Q: What does WC give for Sr₃Ca₃Zn₂ (P2/m, monoclinic)?
A: The DOS within ~0.4 eV of EF is 0.878 states/eV per atom.

Task: estimate the r²SCAN result for Y4Sn3Si5 (C2).
Answer: volume per atom 23.0 Å³ per atom